DFT results

perovskite KTaO3 with 4 Na for K in 8 formula units (one quasi-random cell, stress-free) was studied in PBEsol (remark: not checked against measurements), where its energy relative to 0.5 perovskite KTaO3 + 0.5 perovskite NaTaO3 equals 45.9 meV per formula unit.